Computed values

We ran BLYP on a (110)-oriented ordered Zr$_{0.5}$Ti$_{0.5}$O$_{2}$ surface in No. 109 (9.4 Å slab) and found that its VBM depth below vacuum is 7.25 eV.
When a (001)-oriented Zn$_{2}$ZrF$_{8}$ surface in No. 12 (12.8 Å slab) is calculated with HSE06, the VBM depth below vacuum is 9.90 eV.
When a (010)-oriented ordered Cd$_{0.8}$Hg$_{0.2}$S$_{0.6}$Se$_{0.4}$ surface in No. 160 (6.3 Å slab) is calculated with HLE16, the VBM depth below vacuum is 7.23 eV.
We ran LDA on the (010) surface of In2B2PAs3 in Cm (7.5 Å film) and found that its VBM depth below vacuum is 4.52 eV.
When a (100)-oriented Cs$_{2}$PdTe$_{2}$ surface in No. 71 (8.1 Å slab) is calculated with r2SCAN, the VBM depth below vacuum is 2.65 eV.
When the (10-10) surface of CsMgBr3 in P63/mmc (6.5 Å film) is calculated with MS-PBEl, the VBM depth below vacuum is 5.84 eV.
When a 2D sheet of ordered Ga$_{0.5}$Al$_{0.5}$Se$_{0.5}$S$_{0.5}$ in No. 156 (4-layer) is calculated with HSE06+D3 (remark: doubtful), the VBM depth below vacuum is 4.40 eV.
When the (11-20) surface of LiO in P-6m2 (9.3 Å film) is calculated with r2SCAN, the VBM depth below vacuum is 4.08 eV.
When the (100) surface of GaAl2PSb2 in Imm2 (8.4 Å film) is calculated with MS1, the VBM depth below vacuum is 5.28 eV.
We ran PBEsol+SOC on the (11-20) surface of Mg2STe in R3m (6.4 Å film) and found that its VBM depth below vacuum is 5.49 eV.
We ran PBEsol on a (010)-oriented RbVO$_{3}$ surface in No. 57 (22.6 Å slab) and found that its VBM depth below vacuum is 6.21 eV.
We ran rev-vdW-DF2 on a 2D sheet of ordered W$_{0.75}$Mo$_{0.25}$S$_{2}$ in No. 6 (1 monolayer) and found that its VBM depth below vacuum is 5.97 eV.